First-principles data

When an Au_Ag center (next to 8 Ag and 4 Sn) in triclinic Ag₅Sn₂ (space group P1̄, #2) (1 in every 20 substituted) is calculated with HSE06, the D(E) averaged from about 0.4 eV below to about 0.4 eV above EF is 0.265 states/eV per atom.
We ran r2SCAN+SOC on a neutral Ir vacancy in IrAl5 (space group I4/mcm) (48-atom cell) and found that its D(E) averaged from about 0.4 eV below to about 0.4 eV above EF is 0.296 states/eV per atom.
When YNi3Ga2 (space group P6/mmm) is calculated with HISS, the D(E) averaged from about 0.4 eV below to about 0.4 eV above EF is 0.379 states/eV per atom.
We ran optB88-vdW on monoclinic TaMo₃Se₇Cl (space group Cm, #8) (two widely spaced dopants) and found that its D(E) averaged from about 0.4 eV below to about 0.4 eV above EF is 0.321 states/eV per atom.
We ran r2SCAN+rVV10 on Ga substituting for Pt in CoPtGe4 (space group R-3m) (1 in 4) and found that its D(E) averaged from about 0.4 eV below to about 0.4 eV above EF is 0.343 states/eV per atom.
We ran HSEsol on a Mn_Mo center (next to 9 Ge) in monoclinic TaMo₃Ge₇Si (space group Pm, #6) (1 in every 6 substituted) and found that its D(E) averaged from about 0.4 eV below to about 0.4 eV above EF is 0.145 states/eV per atom.
When an In_Mg center in rhombohedral MgAg₄Al₂ (space group R3̄m, #166) (1 in every 4 substituted) is calculated with r²SCAN, the D(E) averaged from about 0.4 eV below to about 0.4 eV above EF is 0.288 states/eV per atom.
We ran AM05 on a Ta_Ni center in CaF2-type nickel disilicide (1 in every 8 substituted) and found that its D(E) averaged from about 0.4 eV below to about 0.4 eV above EF is 0.370 states/eV per atom.
When Mo3VS5Se3 (space group P3m1) is calculated with rVV10, the D(E) averaged from about 0.4 eV below to about 0.4 eV above EF is 0.150 states/eV per atom, the spin polarisation in the vicinity of the Fermi level is -30.61 % and the largest atomic spin magnetic moment is 0.751 μ_B.
We ran GGA-PBEsol on a V_Ge⁰ center in tetragonal Ta₂Ge (space group I4/mcm, #140) (24 atoms/cell) and found that its D(E) averaged from about 0.4 eV below to about 0.4 eV above EF is 0.640 states/eV per atom.
We ran r2SCAN+D3(BJ) on monoclinic V₄CuAgGa₂ (space group Pm, #6) and found that its D(E) averaged from about 0.4 eV below to about 0.4 eV above EF is 0.641 states/eV per atom and its energy of mixing ΔE_mix (reference states: V₂CuGa and V₂AgGa, both in space group P21/m) is 13.48 meV per atom.
We ran rMS-RPBEl on CoNi5Al9 (space group R3) and found that its D(E) averaged from about 0.4 eV below to about 0.4 eV above EF is 0.340 states/eV per atom.
When monoclinic Rh₁₅Ir₂Pt₁₉ (space group Cm, #8) (middle dopant–dopant configuration) is calculated with r2SCAN-L, the D(E) averaged from about 0.4 eV below to about 0.4 eV above EF is 1.560 states/eV per atom.
We ran r²SCAN on Hf6Fe5Rh (space group C2/m) and found that its D(E) averaged from about 0.4 eV below to about 0.4 eV above EF is 0.483 states/eV per atom, its spin polarisation in the vicinity of the Fermi level is 42.91 % and its largest atomic spin magnetic moment is 0.888 μ_B.
We ran HSE06 on a N_S center (site 1 of 2) in monoclinic Y₄SiSeS₂ (space group P2/m, #10) (x_N = 12.5%) and found that its D(E) averaged from about 0.4 eV below to about 0.4 eV above EF is 0.259 states/eV per atom.
When a neutral Ca vacancy (site 2 of 3) in Ca3Y (space group P4/nmm) (32-atom cell) is calculated with GGA-PBEsol, the D(E) averaged from about 0.4 eV below to about 0.4 eV above EF is 1.314 states/eV per atom.